PET-OMat-S (machine-learned potential) gives Pd4AuCuSn2 [No. 47] ((001) plane strained biaxially by -3%) an average volume per atom of 16.3 Å³/atom.
DFT (PBEsol) gives BaSrTiRuO6 [No. 216] (uniaxial strain ε = +4.5% along [111]) an average volume per atom of 12.4 Å³/atom.